Simulation summary

glassy Ga28.6Ge9.5O61.9 | r2SCAN with HSE06's shift (remark: a learned potential made the glass) | n(633 nm): 1.857